{"compound": "Hf₄S₄SeTe₃", "space_group": "P3m1", "system": "O-for-S substitution (site 2 of 4), 1 out of 12", "method": "r²SCAN+D3(BJ)", "remark": "doubtful", "substitution energy [eV]": -1.93}
{"compound": "Nb₁₆Hf₂C₁₅", "space_group": "C2/m", "system": "middle dopant–dopant configuration", "method": "WC", "average DOS within approximately ±0.4 eV of the Fermi level [states/eV per atom]": 0.311}
{"compound": "(112̄0) GaZnBa surface", "space_group": "P6₃/mmc", "system": "d_slab = 4.4 Å", "method": "HSE06", "remark": "doubtful: it includes the strain energy of another functional's geometry", "surface energy per unit area [J m-2]": 0.64}
{"compound": "coldwellite (Ag₂Pd₃S)", "method": "r2SCAN", "volume [Å³ per atom]": 16.1}
{"compound": "Sr4Pd6Zn2Al7Ga", "space_group": "I-42m", "method": "r2SCAN", "enthalpy of formation [eV per atom]": -0.64}
{"compound": "(101̄0) HfBaS₃ surface", "space_group": "R3̄c", "system": "d_slab = 4.1 Å", "method": "PBEsol", "electron affinity (EA) [eV]": 3.71}
{"compound": "Hf2As", "space_group": "P-62m", "method": "PBEsol", "volume [Å³ per atom]": 18.6}
{"compound": "(112̄0) CdBaOPo surface", "space_group": "P6₃mc", "system": "d_slab = 4.5 Å", "method": "PET-MAD-S 1.6 (machine-learned potential)", "surface energy per unit area [J m-2]": 0.36}
{"compound": "CsAg3Se2", "space_group": "C2/m", "system": "Zn substituting for Ag (next to 6 Ag and 3 Se), 1 in 18", "method": "PBEsol", "calculated E_gap (HOMO-LUMO) [eV]": 0.000}
{"compound": "(0 0 1) Mo₂V surface", "space_group": "C2/m", "system": "d_slab = 17.4 Å", "method": "r2SCAN", "work function [eV]": 4.60}
{"compound": "Hf2TaNbC4", "space_group": "I4/mmm", "system": "Si substituting for C (next to 4 Hf, 1 Nb and 1 Ta), 1 in 16", "method": "TM", "substitution energy [eV]": 3.78}
{"compound": "SnTi₂N", "space_group": "P6₃/mmc", "system": "As-for-Sn substitution, 1 out of 8", "method": "HSEsol", "average DOS within approximately ±0.4 eV of the Fermi level [states/eV per atom]": 0.472}
{"compound": "MnTlCs₂Cl₆", "system": "slab cut parallel to the (110) plane, slab thickness of about 8 Å, indexed in the ordered cell, Cl atoms nearest the surface replaced with I", "method": "HSEsol", "maximum site-projected spin moment [Bohr magnetons]": 4.208}
{"compound": "AgIr₂Mg₃", "space_group": "P4/mmm", "method": "PBEsol", "average DOS within approximately ±0.2 eV of the Fermi level [states/eV per atom]": 0.328, "polycrystalline shear modulus in the Voigt-Reuss-Hill approximation [GPa]": 54.71, "VRH Young's modulus [GPa]": 142.2, "C11 [GPa]": 158.3, "C12 [GPa]": 112.5, "C13 [GPa]": 89.25}
{"compound": "RuTi₂Sr₃O₉", "space_group": "P3̄m1", "system": "Ba-for-Sr substitution (site 2 of 2), 1 out of 6", "method": "optB88-vdW", "remark": "doubtful: it includes the strain energy of another functional's geometry", "substitution energy [eV]": 0.26}
{"compound": "Ir₃Nb₂Mg", "space_group": "P4/mmm", "method": "HSE06", "average DOS within approximately ±0.2 eV of the Fermi level [states/eV per atom]": 0.609}
{"compound": "(101̄0) Ni₂RhTe₆ surface", "space_group": "P3̄1m", "system": "d_slab = 17.5 Å", "method": "r2SCAN", "work function [eV]": 5.07}
{"compound": "Co₂RhMgC", "space_group": "Pmmm", "system": "Al-for-Mg substitution, 1 out of 6", "method": "r2SCAN", "lattice parameter a [Å]": 3.796, "b [Å]": 3.798, "c [Å]": 4.018, "⟨d⟩ from the doped site to its 12 NNs [Å]": 2.672, "relative change in volume per atom [%]": -0.472}
{"compound": "GaPtRh₂Sc₄", "space_group": "R3̄m", "system": "neutral vacancy on the Ga sublattice, relative to the pure elements, supercell of 32 atoms", "method": "PET-OMat-S (machine-learned potential)", "E_form [eV]": 1.29}
{"compound": "Co₂Fe₂Ge", "system": "slab cut parallel to the (0001) plane, slab thickness of about 12 Å, indexed in the ordered cell, Fe atoms nearest the surface replaced with Ni", "method": "HSE06", "magnetization M [Bohr magnetons per atom]": 1.60}
{"compound": "(0001) α-quartz SiO₂ surface", "system": "d_slab = 9.1 Å", "method": "PBEsol+D3(BJ)", "remark": "doubtful: it includes the strain energy of another functional's geometry", "surface energy per unit area [J m-2]": 2.51, "lab value": "SiO2 (quartz, P3121): mean surface energy = 0.78 J/m² (powder)"}
{"compound": "LuAu3", "space_group": "Pmmn", "system": "(100) surface, 4.9 Å film", "method": "HSE06", "average DOS within approximately ±0.2 eV of the Fermi level [states/eV per atom]": 0.268}
{"compound": "MnFe3Co2SnSi", "space_group": "P-4m2", "method": "PBEsol", "calculated bandgap energy [eV]": 0.00}
{"compound": "Zn₄Au₃MgBa₂", "space_group": "P4̄m2", "system": "Mn-for-Mg substitution, 1 out of 4", "method": "SevenNet-0 (machine-learned potential)", "substitution energy [eV]": 1.18}